First-principles data

Hf3S4Se6Ti2, nanosheet by HISS => electron affinity 5.17 eV
Cl4LiTl (C2/m, monoclinic), nanosheet, 2 ML by HSE06+D3 => electron affinity 5.38 eV
Pb4SnSe4Te (Cm), (010) surface, 6.5 Å film by HSE12s => electron affinity 3.89 eV
CuC2NH2Br (P-1, triclinic), nanosheet, 1 ML by HISS => electron affinity 3.35 eV
Li2AcBS4 (I-42m), (100) surface, 12.6 Å film by HSE06 => electron affinity 3.68 eV
LuO3Y (R3c, rhombohedral), (11-20) surface plane, 11.4-Å-thick slab by PBEsol => electron affinity 2.34 eV
Ca3Ag2F8 (P2/m), (100) surface, 20.0 Å film by r²SCAN => electron affinity 3.38 eV
Cl4Cs2O2Os (I4/mmm, tetragonal), (100) surface plane, 7.2-Å-thick slab by PBEsol => electron affinity 4.18 eV
ZrPt2Se5Te (Cm), sheet, 3 layers by LDA (remark: doubtful) => electron affinity 4.73 eV
CaGeMg (Pnma, orthorhombic), (100) surface plane, 7.4-Å-thick slab by r²SCAN+rVV10 => electron affinity 1.95 eV
Bi2ClS4Sc (C2/m, monoclinic), (010) surface plane, 3.9-Å-thick slab by r²SCAN+D3(BJ)-ATM => electron affinity 4.16 eV
YGaF6 (Fm-3m), (001) surface, 16.2 Å film by r²SCAN => electron affinity 3.15 eV
GeO2 (C2/m, monoclinic), (100) surface plane, 13.7-Å-thick slab by SCAN+rVV10 => electron affinity 5.90 eV
AuC2Rb (P4/mmm, tetragonal), (110) surface plane, 12.6-Å-thick slab by SCAN => electron affinity 2.73 eV
BiI2O2Y, Br-for-I substitution (next to 1 Bi, 4 I, 4 O and 4 Y) in a sheet, 1-in-8 replacement by HSE06 (remark: doubtful) => electron affinity 4.11 eV
CaF6Ti (C2/m, monoclinic), (100) surface plane, 4.1-Å-thick slab by optB88-vdW => electron affinity 4.50 eV